Simulation summary

DFT-PBEsol run on ordered MoSe0.5S1.5, two-dimensional (2D) nanosheet, uniaxial strain of -1.2% parallel to the shortest primitive vector finished: mean electron mass = 0.60 m_e
GLLB-SC run on Y3CF5 (space group P-62m, hexagonal), at p = 6 GPa finished: mean electron mass = 0.52 m_e
PBE+U run on TiSiO4 (space group P4_122, tetragonal) (remark: doubtful) finished: mean electron mass = 2.62 m_e
DFT-r2SCAN run on ZrGeO4 (space group I-4m2, tetragonal) finished: mean electron mass = 0.60 m_e
PBE+D3(BJ) run on TiSn2S4Se2 (space group P-3m1, trigonal), under biaxial strain of +0.8% in the (0001) plane (remark: doubtful: the gap is so narrow that the bands may be inverted) finished: mean electron mass = 0.45 m_e
DFT-PBE run on ordered Ge2.5Si0.5N4 (space group R-3m, rhombohedral), under biaxial strain of +2.25% in the (11-20) plane (remark: doubtful) finished: mean electron mass = 0.19 m_e
DFT-PBE run on hexagonal CsMgCl3, under biaxial strain of +1% in the (0001) plane finished: mean electron mass = 0.39 m_e
GFN1-xTB (tight binding) run on GeSi2N4 (space group Pm), -3.6% biaxial strain in the (100) plane finished: mean electron mass = 1.10 m_e
DFT-PBE run on In5Al3N8 (space group P3m1), -1.6% biaxial strain in the (0001) plane (remark: doubtful: the gap is so narrow that the bands may be inverted) finished: mean electron mass = 0.08 m_e
GFN1-xTB (tight binding) run on alpha-Si3N4 finished: mean electron mass = 0.85 m_e; vs experiment: Si3N4 (amorphous): electron mass = 0.5 m_e (film, approximate value)
DFT-PBE run on GaScO3 (space group R32) finished: mean electron mass = 0.45 m_e
DFT-r2SCAN run on ordered MgS0.2Te0.8 (space group R3m, rhombohedral) finished: mean electron mass = 0.28 m_e
rVV10 run on GeSb2S4 (space group R3m, rhombohedral) (remark: doubtful: the gap is so narrow that the bands may be inverted) finished: mean electron mass = 3.13 m_e
DFT-PBE run on ordered Cd0.5Zn0.5S (space group P-4m2, tetragonal), [110] axis strained uniaxially by +1% finished: mean electron mass = 0.16 m_e
DFT-PBE run on BaSrHfPbO6 (space group F-43m) finished: mean electron mass = 0.33 m_e
DFT (LDA) run on BaCaPt3O8 (space group R3m) finished: mean electron mass = 1.91 m_e
DFT-r2SCAN run on CsTlCl3 (space group Fm-3m), +2% uniaxial strain along [110], other dimensions held (remark: doubtful) finished: mean electron mass = 0.32 m_e
DFT (LDA) run on Ge3Si3N8 (space group P-6) finished: mean electron mass = 0.38 m_e
optB88-vdW run on InGaS2 (space group R3m) finished: mean electron mass = 0.13 m_e
GLLB-SC run on palladium telluride PdTe2, two-dimensional (2D) nanosheet, biaxially strained in plane by -2% finished: mean electron mass = 1.13 m_e
DFT-PBE run on ZnSiN2 (space group P2_1/c, monoclinic), ε_biax = -1.5% in the (001) plane, all other strains zero finished: mean electron mass = 0.33 m_e
PW91 run on AlB2P3 (space group P3m1, trigonal), [0001] axis strained uniaxially by -0.5% (remark: doubtful: the gap is so narrow that the bands may be inverted) finished: mean electron mass = 0.39 m_e
DFT (LDA) run on SnSSe (space group P-3m1), +0.5% biaxial strain in the (0001) plane finished: mean electron mass = 0.30 m_e
DFT (LDA) run on magnesium oxide MgO (space group P6_3mc, hexagonal), lattice parameters set to ZnO values finished: mean electron mass = 0.31 m_e